According to r²SCAN, GeOsSe in Pmn2₁, No. 31 has an electronic dielectric permittivity εel (r2SCAN meta-GGA) of 17.45. At the r²SCAN level, the (110) surface of Ag₃Pb₂Ge₃P₆ in I4̄3m, No. 217 shows an ionisation energy of 4.63 eV. According to r²SCAN, AgAl16O24 in C2/m has a calculated E_gap of 0.00 eV. According to r²SCAN, Ni2ZrSb in P63/mmc has a modulus of rigidity of 68 GPa and a modulus of elasticity of 178 GPa. According to r²SCAN, Ba₂CuWO₆ in I4/mmm, No. 139 has a calculated E_gap of 1.40 eV. At the r²SCAN level, the (120) surface of KVO₃ in Pbcm, No. 57 shows a specific surface energy of 0.27 J m-2. According to r²SCAN, the (110) surface of Li₄SrO in P4/nmm, No. 129 has a work function φ of 2.76 eV. According to r²SCAN, neutral V_Ti in Ti₄Co₂Ge₃ in Amm2, No. 38 has a M_tot(with vacancy) − M_tot(pristine) of 3.1 μB. According to r²SCAN+U, Ca₇Mn₈Si₁₇O₄₈ in P1, No. 1 has a calculated E_gap of 3.27 eV. According to r²SCAN, the (11̄0) surface of Zn₁₉Ge(CN₂)₂₀ in P1, No. 1 has a specific surface energy of 0.37 J m-2. At the r²SCAN level, the (331) surface of LiIrAl₂ in Fm3̄m, No. 225 shows a work function φ of 4.02 eV. According to r²SCAN+rVV10, the (001) surface of NiPdBe in P4/nmm, No. 129 has a work function φ of 4.68 eV.